Computed values

Bi$_2$Pt$_3$Sb$_2$ (space group P2$_1$/c, No. 14) | r2SCAN | magnitude of the Sb quadrupole coupling constant 157 MHz | highest NQR transition frequency for Sb 45.6 MHz
Br$_2$In$_2$O$_5$Sr$_3$ (space group I4/mmm, No. 139) | r2SCAN+rVV10 | distance between the nearest indium and oxygen atoms 2.06 Å | distance between the nearest strontium and oxygen atoms 2.57 Å | distance between the nearest indium and bromine atoms 3.07 Å